## monoclinic Si6 V1 W2 (space group C2/m)
LDA results
density of states within about 0.2 eV of the Fermi level: 0.318 states/eV per atom

## rhombohedral Ni1 Pt1 Te2 (space group R3m), +2.25% biaxial strain parallel to (0001)
optB88-vdW results
volume: 22.5 Å³/atom